[r2SCAN meta-GGA] triclinic SiPO₃N [P1, no. 1]: heat of formation = -2.10 eV/atom